Task: estimate the DFT-r2SCAN result for orthorhombic Pr2NdSi4 [Immm, orthorhombic].
Answer: principal plasma energy ratio ħω_p,mid/ħω_p,max 0.70, flat-surface solar absorptance 48 %, daylight transmittance at a film thickness of 10 nm 26 %, plasmonic quality factor −ε_1/ε_2 at 633 nm 0.00, optical reflectivity at a wavelength of 633 nm 52 % and ΔR between polarizations at 633 nm 2 points

Task: estimate the r²SCAN+rVV10 result for Ho4GaSe3 [Pm-3m].
Answer: principal plasma energy ratio ħω_p,mid/ħω_p,max 1, flat-surface solar absorptance 51 %, daylight transmittance at a film thickness of 10 nm 51 %, plasmonic quality factor −ε_1/ε_2 at 633 nm 0.19, optical reflectivity at a wavelength of 633 nm 44 % and ΔR between polarizations at 633 nm 0 points

Task: estimate the DFT-r2SCAN result for Heusler Co2ZrSn.
Answer: principal plasma energy ratio ħω_p,mid/ħω_p,max 1, flat-surface solar absorptance 54 %, daylight transmittance at a film thickness of 200 nm 0.00 %, plasmonic quality factor −ε_1/ε_2 at 555 nm 0.00, optical reflectivity at a wavelength of 555 nm 49 % and ΔR between polarizations at 555 nm 0 points

Q: What does DFT-r2SCAN give for Nb2AuAl3 [P4/mmm]?
A: The principal plasma energy ratio ħω_p,mid/ħω_p,max is 0.87, the flat-surface solar absorptance is 37 %, the daylight transmittance at a film thickness of 10 nm is 22 %, the plasmonic quality factor −ε_1/ε_2 at 633 nm is 0.13, the optical reflectivity at a wavelength of 633 nm is 58 % and the ΔR between polarizations at 633 nm is 4 points.